Calculated properties

compound; space group; functional; result; experimental value
K2Cd3Te4; No. 62; r2SCAN+rVV10; B0 22 GPa; -
Ti(CN2)2; No. 60; r2SCAN+rVV10; "shear modulus of elasticity 24 GPa; E 63 GPa"; -
wurtzite cobalt(II) oxide; No. 186; r2SCAN+U; B0 144 GPa; CoO (halite, Fm-3m): bulk modulus = 191 GPa (298 K, isothermal)
KHf2As3; No. 164; r2SCAN+rVV10; B0 64 GPa; -